gaseous Ti(SiMe3)Cl3, name: trichloro(trimethylsilyl)titanium; binary-encounter-Bethe (BEB) theory on Hartree-Fock orbitals with an ωB97M-V threshold (remark: not checked against measurements; Hartree-Fock's electronic state may differ from DFT's); total ionization cross section at an incident electron energy of 70 eV: 23.6 Å²; total ionization cross section at an incident electron energy of 100 eV: 22.9 Å²; total ionization cross section at an incident electron energy of 200 eV: 18.0 Å²; total ionization cross section at an incident electron energy of 500 eV: 10.4 Å²; total ionization cross section at an incident electron energy of 1000 eV: 6.29 Å²
interstitial H in amorphous In-Ga-Zn oxide (In:Ga:Zn = 10:1:1), 177-atom sample no. 5, Fermi level at the conduction band minimum, against ½H2; HSE06 (relaxed in HSE06) (remark: a learned potential made the glass; not checked against measurements); ΔE$_f$ of the most stable configuration among the sites, q = +1: -1.74 eV; formation energy at the most stable site in charge state -1 (hydride only at charge -1): 0.98 eV
TaSi2 [P6222], Pt on Ta's site at the stacking fault on (0001), with a shift of 1/6[2-1-10]; RPBE on r2SCAN geometries (remark: not checked against measurements); segregation energy at the site closest to the fault plane (negative = bound): 0.171 eV; segregation energy at the lowest-energy site near the fault (negative = bound): -0.441 eV
Si(100)-(2×1) with 0.5 ML NH$_2$ and 0.5 ML H (one of each on every dimer, NH$_2$ all on one side of the row), band of the Si-H stretch of SiH bonded to three Si (3 modes per cell) at the reacting site after the step N-H* + HfCl4 → N-HfCl3* + HCl, 1.2 nm² cell; r2SCAN+rVV10 (remark: the product may have lower forms); bond length averaged over the stretching bonds: 1.490 angstrom; Cartesian interatomic force constant along the bond: 16.2 eV/Å²
corundum (Al$_2$O$_3$), interstitial oxygen next to interstitial oxygen, charge +2, spin 1, about C1 symmetry, nucleus: O with 4 Al at 1.87 to 1.99 Å, 2.41 Å from the atom with the most spin; HSE06; smallest-magnitude principal value of the ¹⁷O hyperfine tensor: -0.25 MHz; intermediate-magnitude principal value of the ¹⁷O hyperfine tensor: -0.29 MHz; ¹⁷O A-tensor eigenvalue of largest magnitude: -18.7 MHz; core contribution to the ¹⁷O Fermi contact term: 4.96 MHz
initially bare Mo(110), after adsorbing 28.6 F per nm², reaction HF(g) → F(surface) + 1/2 H2(g), 0.84 nm² cell; r2SCAN+rVV10 (remark: this method missed its lab check; a rebuilt layer, which a real surface needn't reach); average ΔE of reaction over the coverage range from zero to the present coverage: -0.85 eV
aqueous [Cu(C6H4NO2)(H2O)4]⁺, octahedral, doublet, ligand bound by 1 carboxyl O and 1 ring N; ligand, in any protonation state: picolinate; B3LYP-D4/C-PCM with no outer waters; Cu–O_carboxyl bond distance: 1.974 angstrom; Cu-N(ring) coordination bond length: 1.995 angstrom; shortest bond distance between copper and an aqua ligand: 2.036 angstrom; longest Cu–water bond distance: 2.401 angstrom
*Ru(C$_2$H$_4$) → *Ru + *C$_2$H$_4$ on Ru(0001); rev-vdW-DF2 (remark: this method missed its lab check); energy barrier for the surface reaction from the adsorbed initial state: 0.53 eV